GeSi3O8 (Immm), +1.5% biaxial strain in the (001) plane; PBEsol; unit-cell parameter a 5.554 Å; b 6.080 Å; unit-cell parameter c 6.011 Å; crystallographic density Dx 4.661 g cm⁻³; mean NN distance 1.798 Å; minimum first-shell distance around Ge 1.878 Å
ZnTe (F-43m), +2% biaxial strain in the (001) plane; HSE06@PBE; calculated VBM–CBM gap 2.03 eV; vs measured: unstrained ZnTe (F-43m): band gap 2.2 eV (approximate)
ordered Sn0.1Si0.4Ge0.5 (R3m, rhombohedral), under biaxial strain of +2% in the (11-20) plane; PBE (remark: doubtful: the k-mesh, or the interpolation on it, may be too coarse); DOS within ~0.2 eV of EF 0.070 states/eV per atom
InGa4P5 (R3m), at 1 GPa; GFN1-xTB (tight binding); atomic volume 22.7 Å3/atom